DFT results

Compound & Space group & System & Theory & Result \\
\hline
GdCuAl3 & I4mm, No. 107 & - & PBEsol & calculated band-gap energy 0.00 eV \\
ScTlS2 & P63/mmc, No. 194 & (10-10) in-plane biaxial strain of +1.2% & TPSS & average volume per atom 23.5 Å^3/atom \\